Calculated properties

tetragonal PdPt₄Co [P4/mmm] by PET-OMat-S (machine-learned potential) => mean atomic volume 14.8 Å3/atom
monoclinic Sn₄SrSe₅ [C2/m], Sb dopant on a Se site (Sb_Se) (site 2 of 3), 1 in 15 by HSE => calculated E_LUMO − E_HOMO 0.000 eV
cubic Zn₃Hf₃N [Fd-3m], In dopant on a Hf site (In_Hf), 1 in 12 by GGA-PBEsol => N(E) within ~0.4 eV of EF 0.533 states/eV per atom
trigonal ordered Cd₀.₈₇₅Zn₀.₁₂₅Te [P3m1] by GAM => calculated widest band gap in the vicinity of the Fermi level 0.782 eV, calculated E_LUMO − E_HOMO 0.782 eV
monoclinic GaIn₃Te₂Se₂ [Pm] by r2SCAN+D4+SOC => hole conductivity effective mass (directional harmonic mean) 0.205 m₀
Pt12Te15I [R3m] by r²SCAN => lattice parameter along the a axis 8.016 Å, c 37.35 Å
orthorhombic Au₃Ba₂Si [Pmm2], neutral Si vacancy defect (Vac_Si), 24-atom cell, from the pure elements by DFT-LDA (remark: doubtful: it includes the strain energy of another functional's geometry) => defect formation enthalpy ΔHf 1.39 eV
L12 Fe3Pt [Pm-3m], Ir substituting for Pt, 1 in 8 by HSE => N(E) within ~0.4 eV of EF 0.344 states/eV per atom, degree of spin polarisation around EF -50.56 %, total spin magnetic moment of the cell 78.68 μB, largest single-site spin moment (m_max) 3.316 μB
rhombohedral Sc₂C [R-3m] by HISS (remark: doubtful) => calculated band-gap energy 0.34 eV
monoclinic PtSnZrS₆ [Cm] by HSE => calculated band-gap energy 1.95 eV
monoclinic NiPtGe₂ [P2₁/m] by HSE (remark: doubtful: it includes the strain energy of another functional's geometry) => E_f -0.48 eV per atom
cubic RhF₃ [Fd-3m], O dopant on a F site (O_F), 1 in 24 by HSE => calculated widest band gap in the vicinity of the Fermi level 2.508 eV, calculated E_LUMO − E_HOMO 2.508 eV, total spin magnetic moment of the cell 1 μB, largest single-site spin moment (m_max) 0.556 μB